Calculated properties

formula & case & method & remark & result \\
\hline
CH3C(CH2)(O)C(CH)CH2 adsorbed on Ru(10-11) & - & optB88-vdW//rev-vdW-DF2 & the same calculation in rev-vdW-DF2 missed its lab check & ΔE$_{form}$ with CH$_{4}$, H$_{2}$O and H$_{2}$ gases as the energy reference 4.17 eV \\
SiHOCH(CH2N(CH3)2)(CH3) adsorbed on Cu(111) & - & RPBE//rev-vdW-DF2 & the same calculation in rev-vdW-DF2 missed its lab check & formation energy, gas references CH$_{4}$, NH$_{3}$, H$_{2}$O, SiH$_{4}$ and H$_{2}$ 5.74 eV \\
CH$_{3}$CCHCCH$_{2}$(ads) on RhAl(110) with Al/Rh termination & - & RPBE//rev-vdW-DF2 & the same calculation in rev-vdW-DF2 missed its lab check & formation energy referenced to gas-phase CH$_{4}$ and H$_{2}$ 6.84 eV \\
atomic H adsorbed on Ir(111) precovered with 1.9 (MeCp) per nm² & 1.61 nm² cell & rev-vdW-DF2 & this method missed its lab check on clean surfaces & H$_{2}$(g)-referenced formation energy -0.44 eV \\
MoO(C$_{2}$H$_{5}$)F$_{3}$ adsorbed on the Mo (110) facet & - & rev-vdW-DF2 & this method missed its lab check; some starts fell apart, so it may be short-lived & formation energy relative to Mo(s), CH$_{4}$(g), HF(g), H$_{2}$O(g) and H$_{2}$(g) -3.12 eV \\
an interstitial O2 molecule in amorphous In-Ga oxide (In:Ga = 1:1) & mean over sites beside voids, Fermi level at the conduction band minimum, against O2 gas & HISS & a learned potential made the glass; not checked against measurements, and a related check on crystals missed; without dispersion & E$_{f}$ (q = 0) 1.18 eV; E$_{f}$ (q = -1) 0.02 eV; E$_{f}$ (q = -2) -0.86 eV \\
Cp adsorbed on Ni/Si-terminated NiSi(010) (axes b < a < c) & - & optB88-vdW//rev-vdW-DF2 & the same calculation in rev-vdW-DF2 missed its lab check & formation energy referenced to gas-phase CH$_{4}$ and H$_{2}$ 4.25 eV \\
a-InGaZnO (In:Ga:Zn = 1:4:1) with one O atom replaced by F & on a threefold O site with Ga neighbors at 1.80, 1.81 and 2.03 Å in the pristine host, Fermi energy at the conduction band edge, with respect to ½F$_{2}$ and ½O$_{2}$ & DFT-HSE06 & a learned potential made the glass; not checked against measurements; one site in one model & E$_{f}$ (q = +1) -0.43 eV \\
CH adsorbate on the Al$_{3}$Sc(111) slab with mixed Al–Sc termination and a pre-existing Al adlayer of 13.8 atoms/nm² & lateral cell area: 1.16 nm² & RPBE//rev-vdW-DF2 & the same calculation in rev-vdW-DF2 missed its lab check on clean surfaces & formation energy referenced to gas-phase CH$_{4}$ and H$_{2}$ 1.16 eV; change in adsorption energy relative to the clean surface (positive = weaker binding) -0.58 eV \\
interstitial Cl in amorphous In-Ga-Zn-O with an In:Ga:Zn atomic ratio of 3:2:1 & site that at charge -1 holds Cl as chloride bridging three In cations at 2.47, 2.57 and 2.82 Å, Fermi energy at the conduction band bottom, half of one Cl$_{2}$ molecule as reference & HSE06 (relaxed in HSE06) & a learned potential made the glass; not checked against measurements; one site in one model & E$_{f}$ (q = -1) -0.46 eV \\
interstitial O$_{2}$ in a-In$_{2}$O$_{3}$ & site-averaged next to voids, Fermi level at E$_{c}$, reference state: gaseous O$_{2}$ & DFT-r2SCAN & a learned potential made the glass; not checked against measurements, and a related check on crystals missed; without dispersion & E$_{f}$ (q = 0) 0.80 eV; E$_{f}$ (q = -1) 0.58 eV; E$_{f}$ (q = -2) 0.56 eV \\
CH adsorbed on Si-terminated ZrSi2(021) (axes c < a < b) & - & optB88-vdW//rev-vdW-DF2 & the same calculation in rev-vdW-DF2 missed its lab check & formation energy referenced to gas-phase CH$_{4}$ and H$_{2}$ 0.70 eV \\